Calculated properties

With r2SCANh, we obtain for LiMgTiNbO6 in R3 a calculated Eg^dir of 5.17 eV and a calculated density of 4.21 g cm⁻³.
Calculations on KBaBiTeO6 in R3 with hybrid DFT (HSE06) yield a calculated Eg^dir of 3.81 eV.
With hybrid DFT (HSE06), we obtain for KSiH3 in P21/m a calculated Eg^dir of 3.01 eV.
With hybrid DFT (HSE06), we obtain for Ge9O3N10 in P21/m a calculated Eg^dir of 3.75 eV.
Calculations on Sr2CdIrO6 in P2_1/c with hybrid DFT (HSE06) yield a calculated Eg^dir of 2.06 eV.
Calculations on tin(IV) pyrophosphate in P6_3/m with hybrid DFT (HSE06) yield a calculated Eg^dir of 6.34 eV, a calculated density of 3.49 g cm⁻³ and an energy relative to the most stable decomposition products of -88 meV atom⁻¹.
With HSEsol, we obtain for ZnBeTe2 in I-42d a calculated Eg^dir of 2.69 eV, a calculated energy gap including spin-orbit interaction of 2.36 eV, a calculated density of 5.54 g cm⁻³ and an energy relative to the most stable decomposition products of 8 meV atom⁻¹.
Calculations on CaAlTiN3 in Cmcm with hybrid DFT (HSE06) yield a calculated Eg^dir of 2.13 eV, a calculated density of 3.53 g cm⁻³ and an energy relative to the most stable decomposition products of 325 meV atom⁻¹.
Calculations on InB3O6 in R-3 with hybrid DFT (HSE06) yield a calculated Eg^dir of 5.95 eV.
Calculations on Ge2SbAs3 in Pbam with r2SCAN+rVV10 yield a calculated Eg^dir of 0.76 eV.
Calculations on CaSiAs2 in I-42d with hybrid DFT (HSE06) yield a calculated Eg^dir of 2.09 eV.
With hybrid DFT (HSE06), we obtain for Ba2ZnN2 in I4/mmm a calculated Eg^dir of 1.39 eV, a calculated density of 5.43 g cm⁻³ and an energy relative to the most stable decomposition products of -14 meV atom⁻¹.
With hybrid DFT (HSE06), we obtain for Dy2MgTa2WN6 in Cmcm (remark: 4f levels left out) a calculated Eg^dir of 1.05 eV.
With hybrid DFT (HSE06), we obtain for Mg2GaSbN4 in I-42m a calculated Eg^dir of 2.45 eV and a calculated energy gap including spin-orbit interaction of 2.45 eV.
With hybrid DFT (HSE06), we obtain for RbDyP2O7 in P2_1/c (remark: 4f levels left out) a calculated Eg^dir of 6.90 eV and a calculated energy gap including spin-orbit interaction of 6.84 eV.
With hybrid DFT (HSE06), we obtain for beryllium molybdate in F-43m a calculated Eg^dir of 5.91 eV, a calculated energy gap including spin-orbit interaction of 5.64 eV, a calculated density of 2.40 g cm⁻³ and an energy relative to the most stable decomposition products of -42 meV atom⁻¹.
With hybrid DFT (HSE06), we obtain for FeSeS in Pmn2_1 a calculated Eg^dir of 2.47 eV.
With hybrid DFT (HSE06), we obtain for SiAs12O20 in I-4 a calculated Eg^dir of 4.97 eV, a calculated density of 3.33 g cm⁻³ and an energy relative to the most stable decomposition products of 32 meV atom⁻¹.
Calculations on ZnWO3F2 in C2/m with r2SCANh yield a calculated Eg^dir of 4.90 eV, a calculated energy gap including spin-orbit interaction of 4.70 eV, a calculated density of 5.93 g cm⁻³ and an energy relative to the most stable decomposition products of 45 meV atom⁻¹.
Calculations on Be7Al2SiB2O15 in R3m with hybrid DFT (HSE06) yield a calculated Eg^dir of 6.60 eV.
With hybrid DFT (HSE06), we obtain for CaTa3ON5 in Iba2 a calculated Eg^dir of 1.50 eV, a calculated energy gap including spin-orbit interaction of 1.14 eV, a calculated density of 8.99 g cm⁻³ and an energy relative to the most stable decomposition products of 114 meV atom⁻¹.
Calculations on LiGa3N3H in P3m1 with hybrid DFT (HSE06) yield a calculated Eg^dir of 3.40 eV, a calculated density of 4.94 g cm⁻³ and an energy relative to the most stable decomposition products of 43 meV atom⁻¹.
Calculations on Pb5Bi4Ge2Te13 in P-1 with hybrid DFT (HSE06) yield a calculated Eg^dir of 1.00 eV.
With HSE06+D3, we obtain for ordered WSe0.5S1.5 in P-6m2 a calculated Eg^dir of 1.71 eV, a calculated energy gap including spin-orbit interaction of 1.20 eV, a calculated density of 8.70 g cm⁻³ and an energy relative to the most stable decomposition products of 9 meV atom⁻¹.